Simulation summary

crystal & space group & method & min. optical phonon freq. at Γ (imag. as negative) [cm-1] \\
\hline
CrTiSi$_{2}$C$_{4}$ & P3m1, #156 & DFT (PBEsol) & 83.07 \\